Simulation summary

[AM05] HfRu4Zn2Ge in #123: average DOS within approximately ±0.2 eV of the Fermi level = 0.959 states/eV per atom
[HISS+SOC] WAl3 in Pm-3m, on the lattice of TiAl3 (remark: doubtful: the k-mesh, or the interpolation on it, may be too coarse): average DOS within approximately ±0.2 eV of the Fermi level = 0.683 states/eV per atom, Fermi velocity averaged over the Fermi surface = 3.900 10⁵ m/s